Calculated properties

compound & symmetry & system & theory & result \\
\hline
3R-copper indium oxide & - & +1.6% biaxial strain in (11$\bar{2}$0), no Poisson relaxation & PBEsol+D3 & energy relative to the unstrained cell 7.511 meV/atom; mean in-plane stress, positive in tension 5.299 GPa \\
monoclinic ordered Cd$_{0.25}$Zn$_{0.75}$O & Cm, #8 & - & PBE & lattice constant a 10.88 Å; lattice constant b 6.751 Å; lattice constant c 7.981 Å; density 5.743 g/cm³; mean distance to the nearest neighbour 2.029 Å; β of the conventional cell 132.7 ° \\
C15 Al$_{2}$Sc & Fd$\bar{3}$m, #227 & ε_[111] = +0.75%, uniaxial & PBE & volume 18.3 Å³/atom \\
Ir2NiCuAl4 & Cmmm & +2.4% uniaxial strain along [010], other dimensions held & PBEsol & mean distance to the nearest neighbour 2.554 Å; shortest distance from Al to its first shell of neighbours 2.529 Å; longest distance from Al to its first shell of neighbours 3.110 Å \\